a (001)-oriented Ta2Mg2O7 surface (P-1) (terminated by O over O and Ta, from the bulk band edges) was studied in HSE06, where its ionization potential (IP) equals 8.90 eV.
Within r2SCAN+rVV10, a (101)-oriented Pb2HF10P surface (P-1) (terminated by Pb over F, from the bulk band edges) is found to have a CBM depth below vacuum of 1.51 eV.
Within r2SCAN+U, a (31-2)-oriented NiMg4O5 surface (C2/m) (terminated by NiMg4O5 over NiMg4O5) is found to have an empty surface state depth below E_C of 0.72 eV and a directionally averaged tensile surface stress of 3.5 N/m.
Within r2SCAN, a (20-1)-oriented silver plumbite surface (C2/c) (terminated by a half-occupied layer of PbO2 over 2 Ag, PbO2 and 2 Ag) is found to have an energy of occupied surface states above the valence band maximum of 0.31 eV and a directionally averaged tensile surface stress of 0.0 N/m.
CdPb2O2I2 (C2/m) was studied in r2SCAN+rVV10, where its energy above the ground-state hull equals 0.0 meV per atom, its crystal binding energy relative to isolated atoms equals 3.41 eV per atom, its density equals 7.59 g/cm³ and its formation energy with SOC equals -1.022 eV per atom.
A nitrogen substitutional on oxygen (N(O)) in Sr6YAlB6O18 (R-3) (site (0.03, 0.87, 0.15), multiplicity 18, Wyckoff letter f) was studied in r2SCAN with HSE06 band edges, where its photoluminescence linewidth at 300 K for recombination of a conduction-band electron with the defect in charge state 0 equals 0.76 eV.
Within r2SCAN, the yttrium-vacancy pair (Y(Al)–v(O)) in α-aluminum oxide (R-3c) is found to have a pair binding energy (isolated defects minus complex) for Y(Al)^{×} + v(O)^{••} → (Y(Al)-v(O))^{••} of 1.03 eV, a pair binding energy (isolated defects minus complex) for Y(Al)^{×} + v(O)^{•} → (Y(Al)-v(O))^{•} of 1.18 eV, a pair binding energy (isolated defects minus complex) for Y(Al)^{×} + v(O)^{×} → (Y(Al)-v(O))^{×} of 0.90 eV, a pair binding energy (isolated defects minus complex) for Y(Al)^{×} + v(O)′ → (Y(Al)-v(O))′ of 1.90 eV and a pair binding energy (isolated defects minus complex) for Y(Al)^{×} + v(O)′′ → (Y(Al)-v(O))′′ of 2.00 eV.
A molybdenum substitutional on silicon (Mo(Si)) in disilicon dinitride oxide (Cmc21) was studied in HSE06, where its zero-phonon line for electron capture in charge state +1 equals 4.26 eV, its reorganisation energy λ for electron capture by a centre of charge +1 equals 0.93 eV, its mean phonon energy E_ph for capture of an electron by the +1 charge state equals 109 meV, its lower bound on the Huang–Rhys factor S for electron capture in charge state +1 equals 8.5, its classical electron capture barrier for charge state +1 equals 2.98 eV and its PL peak position for radiative electron capture by the +1 charge state equals 3.33 eV.